Computed values

Within r²SCAN, cubic intermetallic Ba2Sn(211) surface (Fm-3m) is found to have an E_surf of 0.51 J/m^2.
Within r²SCAN, triclinic BaLaNb2O3N3(1-10) surface (P1) (remark: may be polar) is found to have an E_surf of 1.35 J/m^2.
Within r2SCAN+rVV10, monoclinic CsMoOBr2F3(111) surface (C2/m) is found to have an E_surf of 0.18 J/m^2.
Within r2SCAN+rVV10, orthorhombic Be2NOF5(101) surface (P212121) is found to have an E_surf of 0.42 J/m^2.
Within r²SCAN, the (201) face of tetragonal Fe2SnS4 (iron tin sulfide) (P-42m) is found to have an E_surf of 0.45 J/m^2.
The (210) face of cubic PtSnSe (platinum tin selenide) (P213) was studied in r2SCAN+rVV10, where its E_surf equals 1.23 J/m^2.
trigonal AlGe2Si2As(01-12) surface (P3m1) was studied in r²SCAN (remark: may be polar), where its E_surf equals 1.25 J/m^2.
Within r2SCAN+rVV10, the (110) surface of Cs2(NO3)Cl (Pnma) (remark: perhaps lowered by a distortion) is found to have an E_surf of 0.26 J/m^2.
The (111) surface of LiSr4B3P6 (Im-3m) was studied in r²SCAN (remark: may be polar), where its E_surf equals 0.74 J/m^2.
Within r²SCAN, orthorhombic intermetallic BaAl3(010) surface (Cmcm) is found to have an E_surf of 0.84 J/m^2.
Within r2SCAN+U, the (20-1) face of monoclinic Ag3Cu8AuO6 (silver copper gold oxide) (C2/m) is found to have an E_surf of 0.51 J/m^2.
Within r²SCAN, orthorhombic intermetallic TaIr(010) surface (Cmcm) is found to have an E_surf of 2.10 J/m^2.
The (110) face of orthorhombic NdCrBeB3 (neodymium chromium beryllium boride) (Cmmm) was studied in r²SCAN, where its E_surf equals 2.04 J/m^2.
Within r2SCAN+rVV10, the (21-30) face of hexagonal BaIn2As2 (barium indium arsenide) (P63/mmc) is found to have an E_surf of 0.78 J/m^2.
Within r²SCAN, the (310) surface of Pt2B (P42/mnm) is found to have an E_surf of 1.32 J/m^2.
The (11-20) surface of SiP (R3m) was studied in r2SCAN+rVV10, where its E_surf equals 1.56 J/m^2.
The (101) surface of CaIn4Sn4 (I4/mmm) was studied in r²SCAN (remark: perhaps lowered by a distortion), where its E_surf equals 0.36 J/m^2.
Within r²SCAN, the (10-11) face of trigonal calcium metatantalate (CaTa2O6) (P-31m) is found to have an E_surf of 0.80 J/m^2.
The (10-14) face of rhombohedral Bi2CoFeO6 (bismuth cobalt iron oxide) (R3) was studied in r²SCAN, where its E_surf equals 1.06 J/m^2.
Within r²SCAN, the (210) surface of HfZrCu (Fmmm) is found to have an E_surf of 1.90 J/m^2.
Within r²SCAN, the (2-11) surface of Zr8Ta3SbO26 (P1) (remark: may be polar) is found to have an E_surf of 1.34 J/m^2.
Within r²SCAN, the (110) face of orthorhombic osmium disulfide (OsS2) (Pnnm) is found to have an E_surf of 1.49 J/m^2.
Within r²SCAN, orthorhombic AgInTeSe(011) surface (I212121) is found to have an E_surf of 0.32 J/m^2.
orthorhombic intermetallic Ta8MoGa2Sn(331) surface (Cccm) was studied in PBEsol, where its E_surf equals 2.20 J/m^2.